DFT results

Q: What does r²SCAN+rVV10 give for C12H22CdN4O14 (#2)?
A: The computed least direct gap is 3.54 eV.

Task: estimate the HSE06 result for Rb3Cu2PdF9 (#164).
Answer: computed least direct gap 2.80 eV